First-principles data

Q: What does r2SCAN with semicore states give for a Ga atom (bonded to 4 O at 1.81 to 1.89 Å) (the higher in coupling of 2 such) in reduced-density amorphous InGaZnO4 (ρ = 4.75 g cm⁻³) (defect-free, quenched sample 7) (remark: such values missed their lab check; a learned potential made the glass; the sign means little, as η is near 1)?
A: The C_Q(⁷¹Ga) is 18.6 MHz.